{"formula": "Bi2Sn2Ca", "sg": "R-3m, #166", "case": "-3% biaxial strain in the (10-10) plane", "xc": "DFT-r2SCAN", "volume [Å³ per atom]": 31}